Simulation summary

rev-vdW-DF2 gives Ir(111) slab with a SiH adsorbate layer (1.03 nm² cell) (remark: lies above a mixture of thinner and denser layers in rev-vdW-DF2) a work function for an areal density of 11.6 adsorbates per nm² of 3.92 eV, a layer-averaged Bader charge of the adsorbates at a surface density of 11.6 nm⁻² of 0.92 e, a work function for an areal density of 13.6 adsorbates per nm² of 4.19 eV and a layer-averaged Bader charge of the adsorbates at a surface density of 13.6 nm⁻² of 0.75 e.
rev-vdW-DF2 predicts that an adlayer of CH3O on Rh(211) (1.07 nm² cell) (remark: the surface itself rearranges; at best metastable in rev-vdW-DF2) has a work function for an areal density of 13.1 adsorbates per nm² of 4.11 eV and a layer-averaged Bader charge of the adsorbates at a surface density of 13.1 nm⁻² of -0.42 e.
PBEsol on rescaled r2SCAN geometries predicts that a freestanding 1.98-nm-thick (111)-oriented thin film of titanium disilicide (space group #70) (with a the shortest axis and c the longest, 32 atomic layers, both faces Si-terminated and cut 0.28 Å above the next Si layer) (remark: this method missed its lab check on elements' work functions; partly reconstructed from the ideal cut) has a Φ of 4.99 eV.
r2SCAN+rVV10 gives a fully strained (unrelaxed in-plane) epitaxial Ta layer on Au(110) (1 monolayer) an electron work function of 4.23 eV, a minimum first-layer–substrate Au distance of 2.73 Å, a net Bader charge per atom of the first layer of 0.99 e, an abs(μ_spin) per atom (Hirshfeld, top layer) of 0.00 Bohr magnetons and a top-layer d-band center, εd − EF of 0.16 eV.
rev-vdW-DF2 predicts that an adlayer of NH on Si-terminated ZrSi2(021) (axes c < a < b) (0.92 nm² cell) (remark: the surface itself rearranges; at best metastable in rev-vdW-DF2) has a work function for an areal density of 18.6 adsorbates per nm² of 5.59 eV and a layer-averaged Bader charge of the adsorbates at a surface density of 18.6 nm⁻² of -1.37 e.
r2SCAN gives a freestanding 1.46-nm-diameter nanowire oriented along the [100] direction of rhodium aluminide (space group #221) (38 atoms per repeat, as Al19Rh19) (remark: this method missed its lab check on elements' work functions) a Φ of 4.16 eV.
r2SCAN gives a freestanding 0.62-nm-diameter nanowire oriented along the [100] direction of wolfram (space group #229) (6 atoms per repeat) (remark: this method missed its lab check on elements' work functions) a Φ of 3.94 eV.
r2SCAN+rVV10 gives a fully strained (unrelaxed in-plane) epitaxial Au layer on Ti(0001) (2 monolayers) (remark: the slab's magnetism may be an artefact) an electron work function of 5.09 eV, a minimum first-layer–substrate Ti distance of 2.76 Å, an abs(μ_spin) per atom (Hirshfeld, top layer) of 0.00 Bohr magnetons and a top-layer d-band center, εd − EF of -3.57 eV.
rev-vdW-DF2 predicts that Mo(321) slab with a CH3O adsorbate layer (1.11 nm² cell) (remark: a forced packing, past saturation) has a work function for an areal density of 12.6 adsorbates per nm² of 2.46 eV and a layer-averaged Bader charge of the adsorbates at a surface density of 12.6 nm⁻² of -0.62 e.
PBEsol on rescaled r2SCAN geometries predicts that a freestanding 0.57-nm-diameter nanowire oriented along the [100] direction of tungsten silicide (space group #139) (6 atoms per repeat, as W2Si4) (remark: this method missed its lab check on elements' work functions; partly reconstructed from the ideal cut) has a Φ of 4.30 eV.
r2SCAN+rVV10 gives one Pd adatom on freestanding intact graphene with the in-plane lattice expanded by 2% biaxially (where it lands, in a periodic sheet of 72 atoms) a WF, atom side of 4.08 eV.
rev-vdW-DF2 gives an adlayer of CH on Al-terminated Al3Ta(110) (1.4 nm² cell) (remark: the surface itself rearranges) a work function for an areal density of 8.6 adsorbates per nm² of 3.76 eV, a work function for an areal density of 9.3 adsorbates per nm² of 4.13 eV, a work function for an areal density of 10.0 adsorbates per nm² of 4.20 eV and a layer-averaged Bader charge of the adsorbates at a surface density of 10.0 nm⁻² of -1.96 e.
rev-vdW-DF2 predicts that F/RuSi(110) with mixed Ru/Si termination (CsCl-type) (0.97 nm² cell) (remark: the surface itself rearranges; may be far too high, as forms that rebuild the surface were set aside) has a work function for an areal density of 16.5 adsorbates per nm² of 6.89 eV and a layer-averaged Bader charge of the adsorbates at a surface density of 16.5 nm⁻² of -0.84 e.
PBEsol on rescaled r2SCAN geometries predicts that a free-standing 1.35 nm diameter [001] nanowire of CuAl2 (space group I4/mcm) (48 atoms per repeat, as Al32Cu16) (remark: this method missed its lab check on elements' work functions; partly reconstructed from the ideal cut) has a Φ of 4.24 eV.
rev-vdW-DF2//r2SCAN+rVV10 gives initially bare Al(111), after adsorbing 29.0 H per nm² (0.83 nm² cell) (remark: a rebuilt layer, which a real surface needn't reach; r2SCAN+rVV10 missed its lab check on level shifts) a WF of 4.15 eV and a change in work function from the unmodified surface of -0.09 eV.
r2SCAN+rVV10 predicts that a fully strained (unrelaxed in-plane) epitaxial V layer on Mo(100) (3 monolayers) (remark: the slab's magnetism may be an artefact) has an electron work function of 3.85 eV, a minimum first-layer–substrate Mo distance of 2.68 Å, a net Bader charge per atom of the first layer of 0.48 e, an abs(μ_spin) per atom (Hirshfeld, top layer) of 1.43 Bohr magnetons and a top-layer d-band center, εd − EF of 0.80 eV.